## Pd4Cr, (001)-oriented slab, approximately 8 Å thick, with Mo on the outermost Cr sites
PBEsol results
mean distance to the closest neighbouring atom: 2.600 Å
vertical distance between the top and bottom atoms: 5.907 Å
dNN between a substituted site and the rest of the film: 2.553 Å

## (010) InWO4 surface in Cmmm, orthorhombic, 3.5 Å thin film
r2SCAN results
mean distance to the closest neighbouring atom: 1.979 Å
height difference between the highest and lowest nuclei in the film: 2.445 Å
minimum atomic pair distance r_min: 1.953 Å

## (100) B3N2P surface in I-4m2, tetragonal, 5.5 Å thin film
r2SCAN results
mean distance to the closest neighbouring atom: 1.577 Å
height difference between the highest and lowest nuclei in the film: 4.585 Å
minimum atomic pair distance r_min: 1.478 Å

## YAu2Al2 in I4/mmm, (100) surface, 4.1 Å film
r2SCAN results
mean distance to the closest neighbouring atom: 2.653 Å
height difference between the highest and lowest nuclei in the film: 2.387 Å
minimum atomic pair distance r_min: 2.558 Å

## (010) Ti2Zr2C3 surface in C2/m, monoclinic, 6.5 Å thin film
r2SCAN results
mean distance to the closest neighbouring atom: 2.100 Å
height difference between the highest and lowest nuclei in the film: 4.738 Å
minimum atomic pair distance r_min: 1.987 Å

## (001) In3Te surface in Pnma, orthorhombic, 16.1 Å thin film
PBEsol results
mean distance to the closest neighbouring atom: 3.032 Å
height difference between the highest and lowest nuclei in the film: 14.65 Å
minimum atomic pair distance r_min: 2.958 Å

## (001) W3Ta2 surface in P4/mmm, tetragonal, 8.0 Å thin film
r2SCAN results
mean distance to the closest neighbouring atom: 2.695 Å
height difference between the highest and lowest nuclei in the film: 6.063 Å
minimum atomic pair distance r_min: 2.669 Å

## CoSn2 in I4/mcm, (100) surface, 9.4 Å film
r2SCAN results
mean distance to the closest neighbouring atom: 2.563 Å
height difference between the highest and lowest nuclei in the film: 8.428 Å
minimum atomic pair distance r_min: 2.525 Å

## SnGeTe3 in Ima2, (010) surface, 18.9 Å film
PBEsol results
mean distance to the closest neighbouring atom: 2.853 Å
height difference between the highest and lowest nuclei in the film: 16.51 Å
minimum atomic pair distance r_min: 2.748 Å

## (100) MnBa2O4 surface in I4/mmm, tetragonal, 9.8 Å thin film
r2SCAN results
remark: not the ground state
mean distance to the closest neighbouring atom: 2.137 Å
height difference between the highest and lowest nuclei in the film: 7.963 Å
minimum atomic pair distance r_min: 1.825 Å

## (100) Zn2BaSb2 surface in P4/nmm, tetragonal, 12.6 Å thin film
r2SCAN results
mean distance to the closest neighbouring atom: 2.878 Å
height difference between the highest and lowest nuclei in the film: 10.62 Å
minimum atomic pair distance r_min: 2.679 Å

## (010) Mo4W3Ta surface in Immm, orthorhombic, 4.5 Å thin film
r2SCAN results
mean distance to the closest neighbouring atom: 2.584 Å
height difference between the highest and lowest nuclei in the film: 2.583 Å
minimum atomic pair distance r_min: 2.513 Å

## (010) In5ZnLa6 surface in Cmmm, orthorhombic, 16.4 Å thin film
PBEsol results
mean distance to the closest neighbouring atom: 3.299 Å
height difference between the highest and lowest nuclei in the film: 13.92 Å
minimum atomic pair distance r_min: 3.190 Å

## (010) NbYN2 surface in Pnma, orthorhombic, 6.5 Å thin film
r2SCAN results
mean distance to the closest neighbouring atom: 2.098 Å
height difference between the highest and lowest nuclei in the film: 4.776 Å
minimum atomic pair distance r_min: 1.950 Å

## (100) SnHf2 surface in I4/mcm, tetragonal, 13.6 Å thin film
r2SCAN results
mean distance to the closest neighbouring atom: 2.827 Å
height difference between the highest and lowest nuclei in the film: 11.61 Å
minimum atomic pair distance r_min: 2.766 Å

## strontium zirconium trioxide (SrZrO3) in C2/c, monoclinic, (110) face, 11.1 Å thin film
HSE06 results
mean distance to the closest neighbouring atom: 2.062 Å
height difference between the highest and lowest nuclei in the film: 11.53 Å
minimum atomic pair distance r_min: 1.849 Å

## (100) TlNa2PS4 surface in I-42m, tetragonal, 3.5 Å thin film
HSE06 results
mean distance to the closest neighbouring atom: 2.365 Å
height difference between the highest and lowest nuclei in the film: 2.377 Å
minimum atomic pair distance r_min: 2.055 Å

## (010) Sc3GeTe2 surface in Fddd, orthorhombic, 8.5 Å thin film
r2SCAN results
mean distance to the closest neighbouring atom: 2.744 Å
height difference between the highest and lowest nuclei in the film: 6.200 Å
minimum atomic pair distance r_min: 2.626 Å

## (100) YLaO2Te surface in I4mm, tetragonal, 6.0 Å thin film
r2SCAN results
mean distance to the closest neighbouring atom: 2.440 Å
height difference between the highest and lowest nuclei in the film: 4.033 Å
minimum atomic pair distance r_min: 2.099 Å

## CoLaGe2, (001)-oriented slab, approximately 8 Å thick, with Fe on the outermost Co sites
PBEsol results
mean distance to the closest neighbouring atom: 2.562 Å
vertical distance between the top and bottom atoms: 6.599 Å
dNN between a substituted site and the rest of the film: 2.382 Å

## BiMgSrI in R-3m, rhombohedral, two-dimensional crystal, layer count 2
HSE06+D3 results
mean distance to the closest neighbouring atom: 3.102 Å
vertical distance between the top and bottom atoms: 26.50 Å
average interlayer spacing: 14.97 Å

## (10-10) AgW6 surface in R-3, rhombohedral, 10.3 Å thin film
r2SCAN results
mean distance to the closest neighbouring atom: 2.630 Å
height difference between the highest and lowest nuclei in the film: 9.340 Å
minimum atomic pair distance r_min: 2.508 Å

## Co2CaP2, (100)-oriented slab, about 8 Å thick, orientation given in the ordered crystal's axes, with strontium in place of the outermost calcium
PBEsol results
mean distance to the closest neighbouring atom: 2.323 Å
vertical distance between the top and bottom atoms: 6.423 Å
dNN between a substituted site and the rest of the film: 3.058 Å

## (11-20) HfSrP2 surface in R3m, rhombohedral, 11.5 Å thin film
r2SCAN results
mean distance to the closest neighbouring atom: 2.639 Å
height difference between the highest and lowest nuclei in the film: 10.31 Å
minimum atomic pair distance r_min: 2.450 Å